Calculated properties

1. ZnCu [R-3m, no. 166]: DFT (PBEsol) (remark: doubtful) N(E) within ~0.4 eV of E_F 0.247 states/eV per atom
2. C54 TiGe2, (100) slab, 4.9 Å film: DFT (LDA) avg. NN distance r_NN 2.394 Å, slab thickness between the outermost nuclei 2.963 Å, smallest interatomic separation 2.325 Å
3. antifluorite Mg2Si, (111) slab, 18.3 Å film: DFT (r2SCAN) conduction band minimum below the vacuum level 2.7 eV
4. CuPt-type GaInAs2, Pb replacing Ga, 1 in 7: PET-OMAD-S (machine-learned potential) substitution energy E_sub 1.1 eV
5. AlGaInN3 [P3m1, no. 156], (11-20) slab, 4.9 Å film: DFT (PBE) computed smallest valence-to-conduction band gap at the same k-point 0.782 eV
6. trirutile Fe2TeO6, neutral F in an interstitial position, 36-atom cell: DFT (r2SCAN) (remark: not the ground state) N(E) within ~0.4 eV of E_F 0.136 states/eV per atom, spin polarization P close to the Fermi level -71.12 %, total spin magnetic moment of the cell 33 Bohr magnetons, largest local spin magnetic moment μ_spin 3.942 Bohr magnetons
7. rhodochrosite (MnCO3) [R-3c]: DFT (r2SCAN) unit cell dimension a 4.767 Å, cell length c 15.55 Å; vs observed: a = 4.777, c = 15.664 Å (calcite type (rhodochrosite), 299 K, X-ray diffraction)
8. Co4MoTa [F-43m, no. 216], Au replacing Co, 1 in 16: DFT (PBE) (remark: doubtful: it includes the strain energy of another functional's geometry) substitution energy E_sub 1.3 eV